DFT results

1. Mn2Ni5Sb5Ti3 [Imm2, no. 44]: r2SCAN bulk elastic modulus 126 GPa